Computed values

AuCuSn2 (P-3m1) was studied in revPBE+D3(BJ) (remark: doubtful: the k-mesh, or the interpolation on it, may be too coarse), where its density of states within about 0.2 eV of the Fermi level equals 0.315 states/eV per atom and its mean Fermi velocity equals 11.44 10⁵ m/s.
AuTe2Cl (#63) was studied in PBEsol (remark: doubtful), where its density of states within about 0.2 eV of the Fermi level equals 0.096 states/eV per atom.
PbWSe4 (#10) was studied in LDA, where its density of states within about 0.2 eV of the Fermi level equals 0.356 states/eV per atom.
Within PBE, MnFeCo3Pt3 (R-3m) (on the lattice of MnFeCo3Ni3) is found to have a density of states within about 0.2 eV of the Fermi level of 1.140 states/eV per atom, a spin polarisation near the Fermi level of 24.06 % and a largest spin moment on one atom of 2.427 μB.
manganese disulphide (#58) (+1.5% [100] uniaxial strain, lateral dimensions fixed) was studied in PBEsol (remark: doubtful), where its density of states within about 0.2 eV of the Fermi level equals 0.274 states/eV per atom.
WReTe4 (#187) was studied in r²SCAN, where its density of states within about 0.2 eV of the Fermi level equals 0.458 states/eV per atom.
Within PBE, Li4SnSiAs4 (Amm2) is found to have a density of states within about 0.2 eV of the Fermi level of 0.273 states/eV per atom.
Within r²SCAN, CdSnSTe (#160) (remark: doubtful) is found to have a density of states within about 0.2 eV of the Fermi level of 0.044 states/eV per atom.
Within rVV10, ZrMoSe4 (#10) is found to have a density of states within about 0.2 eV of the Fermi level of 0.613 states/eV per atom, a spin polarisation near the Fermi level of 0.77 % and a largest spin moment on one atom of 0.467 μB.
ScTaN2 (P63/mmc) (+2.25% shear strain between [11-20] and [0001]) was studied in rev-vdW-DF2, where its density of states within about 0.2 eV of the Fermi level equals 0.016 states/eV per atom.
Sb2S2Te (I4/mmm) (at 3 GPa) was studied in revTPSS (remark: doubtful), where its density of states within about 0.2 eV of the Fermi level equals 0.116 states/eV per atom.
Within BLYP, YGaN2 (#123) (remark: doubtful) is found to have a density of states within about 0.2 eV of the Fermi level of 0.154 states/eV per atom.
Sn2PbSi5 (Cmm2) was studied in LDA, where its density of states within about 0.2 eV of the Fermi level equals 0.081 states/eV per atom.
Within vdW-DF-cx, Co2NiGe6 (#164) (remark: doubtful) is found to have a density of states within about 0.2 eV of the Fermi level of 0.338 states/eV per atom.
Within PBEsol, a sheet of HfSeTe (-1% biaxial strain in its plane) is found to have a density of states within about 0.2 eV of the Fermi level of 0.274 states/eV per atom, an energy relative to the unstrained cell of 1.412 meV/atom and a mean in-plane stress, positive in tension of -0.503 N/m.
MoSi3C4 (#156) (strained +6.75% in shear between [11-20] and [1-100]) was studied in PBEsol, where its density of states within about 0.2 eV of the Fermi level equals 0.300 states/eV per atom, its energy relative to the unstrained cell equals 19.27 meV/atom and its shear stress equals 8.746 GPa.
Within RPBE, TaMo (Cmmm) is found to have a density of states within about 0.2 eV of the Fermi level of 0.674 states/eV per atom and a mean Fermi velocity of 6.903 10⁵ m/s.
MnMoGe2 (#4) (biaxial ε∥ = -2%, (001) plane) was studied in PBE, where its density of states within about 0.2 eV of the Fermi level equals 0.591 states/eV per atom, its spin polarisation near the Fermi level equals 3.68 %, its largest spin moment on one atom equals 2.517 μB, its energy relative to the unstrained cell equals 11.83 meV/atom and its mean in-plane stress, positive in tension equals -6.454 GPa.
Within PBEsol, LiAg5Ge2 (#6) (constrained to the LiAg5Sn2 lattice) is found to have a density of states within about 0.2 eV of the Fermi level of 0.282 states/eV per atom.
Cs2PbBrI5 (#107) was studied in PBEsol, where its density of states within about 0.2 eV of the Fermi level equals 0.333 states/eV per atom.
Within PBEsol, LaH2 (P42/mnm) is found to have a density of states within about 0.2 eV of the Fermi level of 0.503 states/eV per atom and an energy relative to the fluorite structure of 261.8 meV/atom.
Within PBEsol, nickel disilicide (#139) is found to have a density of states within about 0.2 eV of the Fermi level of 0.547 states/eV per atom, a mean Fermi velocity of 6.245 10⁵ m/s and an energy relative to the fluorite structure of 389.5 meV/atom.
Within LDA, AgIn (Pm) (+0.8% biaxial strain in the (001) plane) is found to have a density of states within about 0.2 eV of the Fermi level of 0.314 states/eV per atom.
Within LDA, TiVCo2 (#25) (+2.4% biaxial strain parallel to (001), zero out-of-plane strain) is found to have a density of states within about 0.2 eV of the Fermi level of 1.404 states/eV per atom and a mean Fermi velocity of 2.215 10⁵ m/s.
Ga4AsSb3 (#160) was studied in PBE (remark: doubtful), where its density of states within about 0.2 eV of the Fermi level equals 0.038 states/eV per atom.
SnReS2Se2 (#187) was studied in PBE+D3(BJ), where its density of states within about 0.2 eV of the Fermi level equals 0.567 states/eV per atom.
ZnB2CSi (Pmn21) (at 6 GPa) was studied in PBEsol, where its density of states within about 0.2 eV of the Fermi level equals 0.153 states/eV per atom.
Within LDA, KSnO3 (#99) (strained +5.4% in shear between [100] and [001]) is found to have a density of states within about 0.2 eV of the Fermi level of 0.989 states/eV per atom.
Ag2CuSn (#187) (P = 4 GPa) was studied in PBE, where its density of states within about 0.2 eV of the Fermi level equals 0.322 states/eV per atom.
TiTa (#156) (P = 3 GPa) was studied in PBEsol, where its density of states within about 0.2 eV of the Fermi level equals 1.421 states/eV per atom.
Within PBE, In (Im-3m) is found to have a density of states within about 0.2 eV of the Fermi level of 0.462 states/eV per atom, a mean Fermi velocity of 15.15 10⁵ m/s, an elastic constant C11 of 33.47 GPa, an elastic constant C12 of 33.99 GPa and an elastic constant C44 of 8.93 GPa.
Within PBE, PtAu3Sn4 (P2/m) is found to have a density of states within about 0.2 eV of the Fermi level of 0.343 states/eV per atom.